Relaxed structures from a DFT study of N on Si's site at the perfect screw dislocation in SiC (F-43m)

They can include metastable forms and reference structures, such as a clean host or a free molecule. Learned potentials proposed many of the starting structures, and made any amorphous part.

The defect in the dipole's cell (C288NSi287, charge +1), relaxed in r2SCAN:
576
Lattice="16.3671 -15.1168 1.5399 15.8743 15.1168 -1.5401 0 0 12.3218" pbc="T T T"
Si 23.155 7.86 -0.743
C 10.637 7.195 -0.568
C 21.365 7.254 -0.579
Si 10.64 5.308 -0.517
Si 12.419 7.832 -0.464
Si 19.551 10.421 -0.457
C 14.234 4.709 -0.379
C 19.58 4.759 -0.43
Si 16.007 5.359 -0.373
C 15.999 7.245 -0.408
Si 17.777 7.892 -0.436
C 12.415 9.718 -0.438
C 17.769 9.778 -0.397
Si 14.19 10.365 -0.366
Si 14.262 2.823 -0.266
C 14.169 12.251 -0.256
Si 15.933 12.909 -0.222
Si 17.895 0.345 -0.02
Si 31.336 0.305 0.021
C 15.873 14.794 -0.026
C 10.928 -0.393 0.054
Si 4.421 0.366 0.07
C 19.785 -2.803 0.316
Si 10.88 -2.283 0.301
C 4.372 2.248 0.299
Si 27.687 2.776 0.323
Si 21.563 -2.175 0.387
C 25.894 2.1 0.405
C 9.13 -2.995 0.527
Si 6.146 2.868 0.505
Si 9.097 -4.823 0.604
C 6.141 4.756 0.584
C 23.396 -5.344 0.665
Si 24.059 5.317 0.698
C 24.063 7.207 0.74
C 7.286 -5.372 0.844
Si 7.935 5.341 0.816
C 7.94 7.234 0.771
Si 25.177 -4.738 0.903
C 22.275 4.707 0.939
Si 9.732 7.837 0.926
C 25.147 -2.801 0.972
Si 22.253 2.822 1.033
Si 20.463 7.897 0.991
C 20.461 9.789 1.036
Si 5.423 -2.14 1.146
C 8.273 -0.464 1.125
C 9.805 2.144 1.078
C 11.55 4.687 1.068
Si 13.329 5.329 1.135
Si 18.681 5.384 1.118
C 13.319 7.216 1.094
C 18.678 7.268 1.088
Si 15.097 7.862 1.132
Si 11.514 10.347 1.086
C 3.65 -2.803 1.202
Si 26.942 -2.25 1.209
C 20.486 2.247 1.22
Si 11.575 2.797 1.181
C 16.908 4.737 1.178
C 15.088 9.748 1.166
Si 16.863 10.397 1.169
C 15.168 2.194 1.312
Si 16.93 2.852 1.29
C 16.835 12.282 1.282
C 26.819 -0.375 1.462
Si 9.95 0.265 1.466
Si 15.235 0.309 1.521
Si 28.639 0.277 1.55
Si 20.561 0.386 1.494
C 13.482 -0.351 1.564
C 5.318 -0.259 1.578
C 18.817 -0.287 1.566
Si 1.749 0.337 1.551
C 15.406 -12.924 1.749
Si 17.174 -12.268 1.773
C 17.101 -2.827 1.775
Si 13.524 -2.237 1.753
Si 18.871 -2.17 1.795
C 28.591 2.158 1.811
Si 3.473 2.874 1.842
C 17.152 -10.38 1.88
Si 13.573 -9.797 1.917
Si 18.929 -9.734 1.942
Si 15.347 -7.257 1.921
C 15.341 -5.369 1.886
Si 17.118 -4.716 1.885
C 11.759 -2.892 1.856
C 11.785 -10.451 1.981
C 13.565 -7.909 1.956
C 18.925 -7.844 1.969
C 20.706 -5.314 2.018
Si 11.765 -4.778 1.961
C 22.493 -2.796 2.041
Si 8.183 -2.253 2.013
Si 9.982 -7.299 2.122
Si 20.707 -7.208 2.066
C 9.985 -5.418 2.123
Si 22.493 -4.7 2.145
Si 6.998 0.443 2.108
C 7.053 2.308 2.098
Si 24.956 2.723 2.103
C 24.947 4.633 2.167
Si 23.156 7.866 2.333
Si 6.378 -4.702 2.446
C 8.856 4.7 2.43
C 26.098 -5.393 2.46
C 6.387 -2.8 2.54
Si 24.246 -2.204 2.541
Si 8.858 2.806 2.496
Si 21.365 5.366 2.505
C 10.632 7.214 2.511
C 21.367 7.253 2.491
C 23.15 2.027 2.559
C 19.582 4.754 2.649
Si 10.642 5.32 2.562
Si 12.417 7.84 2.615
Si 17.775 7.888 2.643
C 12.408 9.728 2.641
Si 19.549 10.415 2.621
C 27.867 -2.885 2.729
C 14.23 4.704 2.701
Si 16.005 5.355 2.708
C 15.997 7.241 2.672
C 17.768 9.774 2.682
Si 14.186 10.37 2.713
Si 2.728 -2.178 2.808
Si 29.634 -2.237 2.839
N 23.05 0.445 2.77
C 12.482 2.161 2.785
C 17.834 2.225 2.85
Si 14.255 2.816 2.814
Si 19.592 2.877 2.766
C 14.16 12.257 2.824
Si 15.928 12.911 2.858
C 29.578 -0.352 3.034
C 21.632 -0.161 3.04
C 10.736 -0.378 3.138
C 2.628 -0.295 3.058
C 16.146 -0.319 3.086
Si 12.539 0.279 3.051
Si 17.895 0.342 3.055
Si 25.981 0.287 3.124
Si 31.337 0.306 3.081
Si 4.364 0.357 3.143
C 15.86 14.796 3.055
C 18.073 -12.892 3.291
Si 14.498 -12.303 3.322
C 14.428 -2.866 3.308
Si 16.192 -2.206 3.278
C 24.175 -0.337 3.347
C 14.473 -10.414 3.433
Si 16.254 -9.761 3.429
Si 14.441 -4.753 3.418
C 19.805 -2.762 3.395
Si 10.837 -2.255 3.38
C 4.37 2.249 3.38
Si 27.691 2.792 3.417
C 19.826 -10.357 3.49
C 16.247 -7.871 3.462
Si 12.665 -7.295 3.514
Si 18.028 -7.221 3.492
C 12.665 -5.408 3.486
C 18.027 -5.325 3.452
Si 19.811 -4.677 3.514
Si 21.597 -2.112 3.466
C 25.917 2.145 3.532
Si 10.879 -9.837 3.57
Si 21.607 -9.725 3.629
C 10.878 -7.949 3.617
C 21.607 -7.841 3.638
C 9.048 -2.826 3.602
Si 6.135 2.923 3.596
C 23.402 -5.35 3.745
Si 9.066 -4.75 3.68
C 6.137 4.785 3.671
Si 23.398 -7.241 3.796
Si 24.054 5.322 3.776
C 24.062 7.212 3.814
C 7.281 -5.357 3.922
Si 7.939 5.349 3.898
C 7.94 7.239 3.853
Si 25.204 -4.781 3.968
C 25.225 -2.929 4.024
C 22.272 4.713 3.998
Si 9.731 7.843 4.018
Si 22.267 2.822 4.111
C 11.544 4.678 4.147
Si 20.46 7.895 4.066
C 20.455 9.782 4.115
Si 5.424 -2.162 4.224
C 9.786 2.117 4.18
Si 13.326 5.325 4.215
Si 18.68 5.382 4.196
C 13.318 7.214 4.172
C 18.677 7.265 4.166
Si 15.097 7.861 4.21
C 15.088 9.748 4.244
Si 11.512 10.349 4.175
Si 16.865 10.398 4.247
C 3.649 -2.814 4.28
Si 26.984 -2.269 4.276
C 20.489 2.25 4.314
Si 11.565 2.783 4.268
C 16.907 4.736 4.257
C 15.166 2.194 4.388
Si 16.928 2.851 4.367
C 16.838 12.286 4.359
C 26.986 -0.388 4.52
C 13.48 -0.354 4.61
C 5.259 -0.294 4.635
C 18.814 -0.281 4.616
Si 1.746 0.337 4.64
Si 15.23 0.307 4.578
Si 28.706 0.277 4.617
Si 6.98 0.416 4.624
Si 20.579 0.385 4.56
Si 9.904 0.24 4.724
C 15.404 -12.925 4.826
Si 13.519 -2.24 4.819
Si 17.173 -12.269 4.851
C 11.755 -2.898 4.912
C 17.1 -2.826 4.855
Si 18.868 -2.164 4.873
C 28.61 2.159 4.89
Si 3.472 2.874 4.925
C 17.152 -10.382 4.959
Si 13.574 -9.792 5
Si 18.929 -9.736 5.021
C 13.566 -7.906 5.039
C 18.924 -7.847 5.048
Si 15.347 -7.256 5.003
C 15.342 -5.368 4.968
Si 11.763 -4.781 5.028
Si 17.118 -4.715 4.967
C 11.791 -10.441 5.068
Si 20.706 -7.213 5.144
C 20.704 -5.321 5.096
C 22.493 -2.813 5.115
Si 9.98 -7.298 5.185
C 9.983 -5.417 5.171
Si 22.489 -4.705 5.22
C 24.345 -0.429 5.181
C 7.042 2.24 5.156
Si 24.951 2.806 5.193
C 24.967 4.694 5.25
Si 8.176 -2.304 5.269
Si 23.155 7.865 5.412
Si 6.368 -4.715 5.532
Si 24.287 -2.261 5.466
C 8.848 4.693 5.508
C 26.093 -5.383 5.56
C 6.369 -2.827 5.641
C 8.266 -0.473 5.609
C 23.156 2.248 5.631
Si 8.838 2.798 5.574
Si 10.639 5.311 5.641
Si 21.36 5.382 5.572
C 10.636 7.198 5.587
C 21.363 7.262 5.565
C 19.58 4.759 5.728
Si 12.419 7.835 5.694
Si 17.777 7.892 5.722
C 12.414 9.721 5.719
Si 19.551 10.422 5.7
C 27.862 -2.885 5.826
Si 19.588 2.88 5.842
C 14.234 4.709 5.782
Si 16.008 5.359 5.787
C 15.999 7.245 5.752
C 17.769 9.779 5.763
Si 14.189 10.367 5.793
Si 2.733 -2.172 5.886
Si 29.63 -2.238 5.928
C 12.501 2.165 5.866
C 17.828 2.226 5.929
Si 14.262 2.823 5.893
C 14.168 12.253 5.902
Si 15.933 12.909 5.936
Si 25.994 0.251 6.03
C 29.574 -0.353 6.134
C 2.658 -0.288 6.141
Si 12.622 0.28 6.128
Si 17.883 0.343 6.12
C 15.872 14.795 6.13
C 10.928 -0.393 6.213
C 16.128 -0.319 6.161
C 21.383 -0.286 6.153
Si 31.333 0.305 6.173
Si 4.421 0.367 6.23
Si 23.089 0.437 6.168
C 18.071 -12.892 6.372
Si 14.504 -12.299 6.403
C 14.417 -2.86 6.387
Si 16.183 -2.205 6.355
C 14.477 -10.413 6.512
Si 16.254 -9.762 6.508
C 16.246 -7.875 6.542
C 18.018 -5.34 6.532
Si 14.437 -4.748 6.497
C 19.776 -2.807 6.478
Si 10.881 -2.282 6.46
Si 21.546 -2.157 6.537
C 4.372 2.247 6.46
Si 27.685 2.784 6.486
C 19.826 -10.356 6.571
Si 12.666 -7.282 6.595
Si 18.024 -7.228 6.572
C 12.66 -5.395 6.566
Si 19.796 -4.698 6.594
C 25.901 2.124 6.58
Si 10.886 -9.804 6.652
Si 21.605 -9.719 6.719
C 10.881 -7.916 6.698
C 21.607 -7.835 6.722
C 9.131 -2.994 6.686
Si 6.146 2.867 6.666
C 6.141 4.755 6.745
C 23.399 -5.34 6.827
Si 9.097 -4.822 6.763
Si 23.4 -7.236 6.879
Si 24.062 5.353 6.859
C 7.94 7.231 6.931
C 24.066 7.234 6.902
C 7.286 -5.369 7.001
Si 7.935 5.34 6.977
Si 25.182 -4.734 7.06
C 25.164 -2.807 7.129
C 22.258 4.791 7.089
Si 9.733 7.832 7.084
Si 20.464 7.904 7.147
C 9.806 2.145 7.238
Si 22.252 2.938 7.17
C 11.55 4.688 7.228
C 18.679 7.271 7.246
C 20.462 9.793 7.194
Si 11.515 10.345 7.246
Si 5.423 -2.139 7.306
C 8.274 -0.464 7.285
Si 11.575 2.798 7.341
C 16.908 4.737 7.338
Si 13.329 5.329 7.295
Si 18.681 5.387 7.275
C 13.319 7.217 7.254
Si 15.097 7.862 7.292
C 15.086 9.749 7.326
Si 16.863 10.397 7.329
C 3.65 -2.803 7.362
Si 26.954 -2.246 7.363
C 20.491 2.257 7.389
Si 16.927 2.852 7.448
C 16.833 12.283 7.443
C 15.166 2.194 7.472
C 26.851 -0.369 7.606
Si 9.951 0.266 7.627
Si 20.484 0.37 7.631
C 13.482 -0.35 7.724
C 5.317 -0.259 7.738
C 18.758 -0.291 7.712
Si 1.748 0.337 7.709
Si 15.233 0.309 7.678
Si 28.655 0.282 7.699
C 15.406 -12.924 7.908
Si 17.174 -12.269 7.932
C 17.088 -2.833 7.934
Si 13.524 -2.236 7.913
C 17.152 -10.381 8.04
C 15.338 -5.37 8.046
Si 17.112 -4.721 8.045
C 11.76 -2.888 8.016
Si 18.851 -2.178 7.95
C 28.601 2.162 7.968
Si 3.473 2.873 8.002
C 11.791 -10.442 8.143
Si 13.575 -9.794 8.078
Si 18.929 -9.735 8.102
C 13.567 -7.906 8.117
C 18.924 -7.847 8.129
Si 15.346 -7.258 8.082
Si 11.767 -4.772 8.121
Si 20.707 -7.21 8.226
C 20.706 -5.317 8.179
C 22.506 -2.789 8.213
Si 8.184 -2.252 8.173
Si 9.987 -7.285 8.284
C 9.988 -5.408 8.284
Si 22.496 -4.698 8.306
Si 6.998 0.443 8.269
C 7.052 2.308 8.259
Si 24.984 2.815 8.255
C 24.981 4.7 8.324
Si 23.158 7.882 8.495
C 26.101 -5.403 8.618
Si 6.379 -4.698 8.605
Si 23.122 0.459 8.632
C 8.856 4.699 8.591
C 6.388 -2.797 8.7
Si 24.303 -2.256 8.719
C 23.175 2.322 8.665
Si 8.858 2.805 8.657
Si 10.642 5.318 8.723
Si 21.358 5.406 8.664
C 10.633 7.21 8.673
C 21.363 7.281 8.657
C 19.581 4.767 8.81
C 15.998 7.242 8.832
Si 12.417 7.839 8.776
Si 17.777 7.89 8.804
C 12.407 9.727 8.803
C 17.768 9.775 8.843
Si 19.55 10.415 8.783
C 27.872 -2.885 8.889
C 12.483 2.162 8.947
Si 19.586 2.889 8.915
C 14.231 4.704 8.862
Si 16.006 5.356 8.868
Si 14.186 10.37 8.875
Si 2.727 -2.179 8.968
Si 29.638 -2.236 8.998
C 17.83 2.228 9.012
Si 14.255 2.816 8.975
C 14.158 12.258 8.987
Si 15.927 12.911 9.021
C 2.627 -0.295 9.218
C 29.589 -0.35 9.19
C 21.45 -0.249 9.206
Si 12.541 0.28 9.213
Si 17.876 0.344 9.213
Si 31.344 0.307 9.24
C 15.861 14.797 9.219
C 10.738 -0.375 9.3
C 16.137 -0.32 9.252
Si 26.087 0.273 9.272
Si 4.364 0.357 9.303
Si 16.187 -2.208 9.44
C 18.073 -12.893 9.451
Si 14.503 -12.3 9.482
C 14.426 -2.865 9.469
Si 10.839 -2.252 9.541
C 4.37 2.248 9.541
C 14.477 -10.413 9.593
Si 16.255 -9.762 9.589
C 16.245 -7.874 9.623
C 12.669 -5.4 9.647
C 18.017 -5.338 9.612
Si 14.442 -4.751 9.578
C 19.773 -2.799 9.555
Si 21.542 -2.145 9.613
C 24.411 -0.461 9.591
Si 27.706 2.8 9.571
C 19.825 -10.359 9.65
Si 10.897 -9.804 9.729
Si 12.673 -7.283 9.675
Si 18.024 -7.228 9.652
Si 19.796 -4.695 9.673
C 25.931 2.147 9.67
Si 21.605 -9.728 9.79
C 10.892 -7.924 9.778
C 21.605 -7.845 9.799
Si 9.068 -4.743 9.841
C 9.05 -2.821 9.763
Si 6.135 2.922 9.757
C 6.136 4.783 9.833
C 23.402 -5.362 9.907
Si 24.062 5.346 9.933
Si 23.397 -7.249 9.956
C 7.94 7.234 10.015
C 24.065 7.228 9.978
C 7.282 -5.346 10.085
Si 25.213 -4.821 10.139
Si 7.939 5.345 10.06
C 25.245 -2.99 10.209
Si 22.253 2.907 10.22
C 22.262 4.769 10.17
Si 9.733 7.832 10.186
Si 20.461 7.898 10.237
C 9.786 2.117 10.341
C 11.544 4.677 10.309
C 13.318 7.213 10.333
C 18.677 7.268 10.33
C 20.455 9.783 10.282
Si 11.512 10.341 10.342
C 3.65 -2.815 10.441
Si 26.998 -2.284 10.445
Si 5.424 -2.162 10.385
Si 11.565 2.782 10.429
C 16.908 4.737 10.42
Si 13.326 5.324 10.376
Si 18.68 5.386 10.359
Si 15.097 7.861 10.372
C 15.088 9.748 10.405
Si 16.865 10.398 10.409
C 20.493 2.264 10.462
Si 16.928 2.852 10.53
C 16.838 12.286 10.521
C 15.167 2.194 10.552
C 27.042 -0.394 10.694
Si 15.232 0.308 10.747
Si 20.526 0.394 10.678
C 13.482 -0.353 10.776
C 5.259 -0.294 10.796
C 18.797 -0.287 10.796
Si 1.746 0.337 10.803
Si 28.741 0.278 10.786
Si 6.98 0.415 10.786
Si 9.905 0.241 10.886
C 15.408 -12.924 10.986
Si 17.176 -12.269 11.012
C 17.095 -2.829 11.018
Si 13.521 -2.239 10.983
Si 18.861 -2.177 11.036
C 28.618 2.161 11.049
C 17.153 -10.382 11.12
C 15.341 -5.367 11.129
Si 17.115 -4.719 11.128
C 11.756 -2.895 11.075
Si 3.472 2.873 11.087
C 11.8 -10.432 11.226
Si 13.581 -9.788 11.16
Si 18.929 -9.737 11.183
C 13.57 -7.902 11.2
C 18.922 -7.85 11.209
Si 15.349 -7.255 11.164
Si 11.766 -4.777 11.19
Si 9.986 -7.288 11.345
Si 20.704 -7.218 11.305
C 9.986 -5.41 11.333
C 20.699 -5.328 11.256
C 22.486 -2.822 11.271
C 24.402 -0.488 11.267
C 7.042 2.239 11.318
Si 24.988 2.8 11.313
Si 22.485 -4.718 11.377
Si 8.177 -2.303 11.431
C 24.969 4.683 11.401
Si 24.292 -2.32 11.625
C 26.097 -5.402 11.735
Si 6.369 -4.713 11.697
C 23.167 2.242 11.716
Si 8.838 2.797 11.736
C 8.847 4.692 11.67
C 6.369 -2.826 11.805
C 8.266 -0.473 11.771
Si 21.362 5.372 11.751
Si 23.017 0.456 11.892
C 27.862 -2.892 11.999
Si 2.733 -2.173 12.048
C 12.501 2.165 12.028
Si 19.588 2.884 11.999
Si 29.63 -2.24 12.095
C 17.832 2.226 12.092
Si 26.036 0.243 12.182
C 29.581 -0.354 12.311
C 2.657 -0.289 12.303
C 16.138 -0.318 12.333
C 21.445 -0.283 12.331
Si 12.622 0.28 12.291
C 18.071 -12.892 12.534
Si 16.187 -2.205 12.522
Si 14.51 -12.296 12.564
C 14.42 -2.86 12.55
C 14.48 -10.411 12.674
C 19.826 -10.357 12.733
Si 16.256 -9.761 12.67
C 16.247 -7.874 12.704
Si 18.025 -7.227 12.733
C 12.661 -5.396 12.728
C 18.019 -5.338 12.693
Si 14.439 -4.748 12.659
Si 10.89 -9.806 12.808
Si 12.667 -7.282 12.756
Si 19.798 -4.698 12.754
Si 21.605 -9.72 12.881
C 10.881 -7.918 12.858
C 21.606 -7.836 12.884
Si 23.399 -7.239 13.039
